Simulation summary

| crystal | method | remark | result |
|---|---|---|---|
| GaAs/Al0.4375Ga0.5625As on AlAs0.9375P0.0625(001) | HSE06 + SOC | - | band offset CBM(Al$_{0.4375}$Ga$_{0.5625}$As) − CBM(GaAs) 0.358 eV; band offset VBM(GaAs) − VBM(Al$_{0.4375}$Ga$_{0.5625}$As) 0.256 eV; calculated E$_g$(GaAs) 1.30 eV; calculated E$_g$(Al$_{0.4375}$Ga$_{0.5625}$As) 1.91 eV |
| Al$_{0.375}$Ga$_{0.625}$As$_{0.25}$Sb$_{0.75}$–Ga$_{0.6875}$Al$_{0.3125}$Sb heterointerface, (001) orientation, at the in-plane lattice constant of AlSb | HSE06 + SOC | - | band offset CBM(Al$_{0.3125}$Ga$_{0.6875}$Sb) − CBM(Al$_{0.375}$Ga$_{0.625}$As$_{0.25}$Sb$_{0.75}$) 0.216 eV; band offset VBM(Al$_{0.375}$Ga$_{0.625}$As$_{0.25}$Sb$_{0.75}$) − VBM(Al$_{0.3125}$Ga$_{0.6875}$Sb) -0.0437 eV; calculated E$_g$(Al$_{0.375}$Ga$_{0.625}$As$_{0.25}$Sb$_{0.75}$) 0.707 eV; calculated E$_g$(Ga0.6875Al0.3125Sb) 0.880 eV |
| BaTiO3/Ba0.5Sr0.5Hf0.25Ti0.75O3 on KNbO3(001) | a dielectric-dependent hybrid + SOC | this method failed a lab check: barrier for electrons | band offset CBM(Ba$_{0.5}$Sr$_{0.5}$Hf$_{0.25}$Ti$_{0.75}$O$_3$) − CBM(BaTiO$_3$) 0.0274 eV |
| GaAs–In$_{0.25}$Al$_{0.125}$Ga$_{0.625}$As$_{0.5}$P$_{0.5}$ heterointerface, (001) orientation, at the in-plane lattice constant of GaAs | HSE06 + SOC | - | band offset CBM(In$_{0.25}$Al$_{0.125}$Ga$_{0.625}$As$_{0.5}$P$_{0.5}$) − CBM(GaAs) 0.181 eV; band offset VBM(GaAs) − VBM(In$_{0.25}$Al$_{0.125}$Ga$_{0.625}$As$_{0.5}$P$_{0.5}$) 0.239 eV; calculated E$_g$(GaAs) 1.30 eV; calculated E$_g$(In$_{0.25}$Al$_{0.125}$Ga$_{0.625}$As$_{0.5}$P$_{0.5}$) 1.72 eV |
| In$_{0.5625}$Ga$_{0.4375}$As$_{0.375}$P$_{0.625}$–In$_{0.9375}$Ga$_{0.0625}$As$_{0.5}$P$_{0.5}$ heterointerface, (001) orientation, at the in-plane lattice constant of InP | HSE06 + SOC | - | band offset CBM(In$_{0.9375}$Ga$_{0.0625}$As$_{0.5}$P$_{0.5}$) − CBM(In$_{0.5625}$Ga$_{0.4375}$As$_{0.375}$P$_{0.625}$) -0.206 eV; band offset VBM(In$_{0.5625}$Ga$_{0.4375}$As$_{0.375}$P$_{0.625}$) − VBM(In$_{0.9375}$Ga$_{0.0625}$As$_{0.5}$P$_{0.5}$) -0.0181 eV; calculated E$_g$(In$_{0.5625}$Ga$_{0.4375}$As$_{0.375}$P$_{0.625}$) 1.08 eV; calculated E$_g$(In$_{0.9375}$Ga$_{0.0625}$As$_{0.5}$P$_{0.5}$) 0.854 eV |
| In$_{0.5}$Al$_{0.5}$As$_{0.3125}$P$_{0.6875}$–GaAs heterointerface, (001) orientation, at the in-plane lattice constant of GaAs | HSE06 + SOC | - | band offset CBM(GaAs) − CBM(In$_{0.5}$Al$_{0.5}$As$_{0.3125}$P$_{0.6875}$) -0.212 eV; band offset VBM(In$_{0.5}$Al$_{0.5}$As$_{0.3125}$P$_{0.6875}$) − VBM(GaAs) -0.530 eV; calculated E$_g$(In$_{0.5}$Al$_{0.5}$As$_{0.3125}$P$_{0.6875}$) 2.05 eV; calculated E$_g$(GaAs) 1.30 eV |
| Hg0.25Mg0.75S/Zn0.4375Cd0.5625S on GaAs(001) | HSE06 + SOC | - | band offset CBM(Zn$_{0.4375}$Cd$_{0.5625}$S) − CBM(Hg$_{0.25}$Mg$_{0.75}$S) -0.0681 eV; band offset VBM(Hg$_{0.25}$Mg$_{0.75}$S) − VBM(Zn$_{0.4375}$Cd$_{0.5625}$S) -0.302 eV; calculated E$_g$(Hg$_{0.25}$Mg$_{0.75}$S) 2.88 eV; calculated E$_g$(Zn$_{0.4375}$Cd$_{0.5625}$S) 2.51 eV |
| KSb0.75Ta0.25O3–KSb0.25Ta0.75O3 heterointerface, (001) orientation, at the in-plane lattice constant of KSb0.25Ta0.75O3 | a dielectric-dependent hybrid + SOC | this method failed a lab check: barrier for electrons | band offset CBM(KTa$_{0.75}$Sb$_{0.25}$O$_3$) − CBM(KTa$_{0.25}$Sb$_{0.75}$O$_3$) 1.20 eV |
| Al0.625Ga0.375As/GaP0.6875Sb0.3125 on AlAs(001) | HSE06 + SOC | - | band offset CBM(GaP$_{0.6875}$Sb$_{0.3125}$) − CBM(Al$_{0.625}$Ga$_{0.375}$As) -0.00519 eV; band offset VBM(Al$_{0.625}$Ga$_{0.375}$As) − VBM(GaP$_{0.6875}$Sb$_{0.3125}$) -0.528 eV; calculated E$_g$(Al$_{0.625}$Ga$_{0.375}$As) 1.96 eV; calculated E$_g$(GaP$_{0.6875}$Sb$_{0.3125}$) 1.43 eV |
| Ga$_{0.875}$In$_{0.125}$P–In$_{0.25}$Al$_{0.375}$Ga$_{0.375}$P heterointerface, (001) orientation, at the in-plane lattice constant of Al$_{0.375}$Ga$_{0.625}$P | HSE06 + SOC | - | band offset CBM(In$_{0.25}$Al$_{0.375}$Ga$_{0.375}$P) − CBM(In$_{0.125}$Ga$_{0.875}$P) -0.246 eV; band offset VBM(In$_{0.125}$Ga$_{0.875}$P) − VBM(In$_{0.25}$Al$_{0.375}$Ga$_{0.375}$P) 0.148 eV; calculated E$_g$(Ga0.875In0.125P) 2.13 eV; calculated E$_g$(In$_{0.25}$Al$_{0.375}$Ga$_{0.375}$P) 2.03 eV |
| Ga0.1875In0.8125As–Al0.1875In0.8125As heterointerface, (001) orientation, at the in-plane lattice constant of Al0.1875In0.8125As | HSE06 + SOC | - | band offset CBM(In$_{0.8125}$Al$_{0.1875}$As) − CBM(In$_{0.8125}$Ga$_{0.1875}$As) 0.216 eV; band offset VBM(In$_{0.8125}$Ga$_{0.1875}$As) − VBM(In$_{0.8125}$Al$_{0.1875}$As) 0.108 eV; calculated E$_g$(Ga0.1875In0.8125As) 0.393 eV; calculated E$_g$(Al0.1875In0.8125As) 0.717 eV |
| Ga$_{0.875}$Al$_{0.125}$As–AlP$_{0.3125}$As$_{0.6875}$ heterointerface, (110) orientation, at the in-plane lattice constant of GaAs | HSE06 + SOC | - | band offset CBM(AlAs$_{0.6875}$P$_{0.3125}$) − CBM(Al$_{0.125}$Ga$_{0.875}$As) -0.0756 eV; band offset VBM(Al$_{0.125}$Ga$_{0.875}$As) − VBM(AlAs$_{0.6875}$P$_{0.3125}$) 0.618 eV; calculated E$_g$(Ga0.875Al0.125As) 1.44 eV; calculated E$_g$(AlP0.3125As0.6875) 1.98 eV |
| InAs/In0.75Ga0.25As on In0.6875Ga0.3125As(001) | HSE06 + SOC | - | band offset CBM(In$_{0.75}$Ga$_{0.25}$As) − CBM(InAs) 0.0365 eV; band offset VBM(InAs) − VBM(In$_{0.75}$Ga$_{0.25}$As) 0.0767 eV; calculated E$_g$(InAs) 0.318 eV; calculated E$_g$(In$_{0.75}$Ga$_{0.25}$As) 0.431 eV |
| In0.625Ga0.375As/In0.625Ga0.375As0.5P0.5 on In0.375Al0.625As(001) | HSE06 + SOC | - | band offset CBM(In$_{0.625}$Ga$_{0.375}$As$_{0.5}$P$_{0.5}$) − CBM(In$_{0.625}$Ga$_{0.375}$As) 0.249 eV; band offset VBM(In$_{0.625}$Ga$_{0.375}$As) − VBM(In$_{0.625}$Ga$_{0.375}$As$_{0.5}$P$_{0.5}$) 0.286 eV; calculated E$_g$(In$_{0.625}$Ga$_{0.375}$As) 0.557 eV; calculated E$_g$(In$_{0.625}$Ga$_{0.375}$As$_{0.5}$P$_{0.5}$) 1.09 eV |
| GaSb$_{0.0625}$As$_{0.9375}$–Ge heterointerface, (110) orientation, at the in-plane lattice constant of GaAs | HSE06 + SOC | this method failed a lab check: barrier for electrons | band offset CBM(Ge) − CBM(GaAs$_{0.9375}$Sb$_{0.0625}$) 0.0279 eV |
| SrTi$_{0.25}$Hf$_{0.75}$O$_3$–Sr$_{0.5}$Ba$_{0.5}$ZrO$_3$ heterointerface, (001) orientation, at the in-plane lattice constant of Ba$_{0.5}$Sr$_{0.5}$Zr$_{0.75}$Sn$_{0.25}$O$_3$ | a dielectric-dependent hybrid + SOC | this method failed a lab check: barrier for electrons | band offset CBM(Ba$_{0.5}$Sr$_{0.5}$ZrO$_3$) − CBM(SrHf$_{0.75}$Ti$_{0.25}$O$_3$) 0.591 eV |
| In$_{0.0625}$Al$_{0.75}$Ga$_{0.1875}$As–Al$_{0.5}$Ga$_{0.5}$As$_{0.8125}$P$_{0.1875}$ heterointerface, (001) orientation, at the in-plane lattice constant of GaAs | HSE06 + SOC | - | band offset CBM(Al$_{0.5}$Ga$_{0.5}$As$_{0.8125}$P$_{0.1875}$) − CBM(In$_{0.0625}$Al$_{0.75}$Ga$_{0.1875}$As) 0.0483 eV; band offset VBM(In$_{0.0625}$Al$_{0.75}$Ga$_{0.1875}$As) − VBM(Al$_{0.5}$Ga$_{0.5}$As$_{0.8125}$P$_{0.1875}$) -0.0442 eV; calculated E$_g$(In$_{0.0625}$Al$_{0.75}$Ga$_{0.1875}$As) 1.91 eV; calculated E$_g$(Al$_{0.5}$Ga$_{0.5}$As$_{0.8125}$P$_{0.1875}$) 1.91 eV |
| InP$_{0.125}$As$_{0.875}$–In$_{0.8125}$Al$_{0.1875}$As$_{0.125}$P$_{0.875}$ heterointerface, (001) orientation, at the in-plane lattice constant of InAs$_{0.25}$P$_{0.75}$ | HSE06 + SOC | - | band offset CBM(In$_{0.8125}$Al$_{0.1875}$As$_{0.125}$P$_{0.875}$) − CBM(InAs$_{0.875}$P$_{0.125}$) 0.595 eV; band offset VBM(InAs$_{0.875}$P$_{0.125}$) − VBM(In$_{0.8125}$Al$_{0.1875}$As$_{0.125}$P$_{0.875}$) 0.439 eV; calculated E$_g$(InP0.125As0.875) 0.439 eV; calculated E$_g$(In$_{0.8125}$Al$_{0.1875}$As$_{0.125}$P$_{0.875}$) 1.47 eV |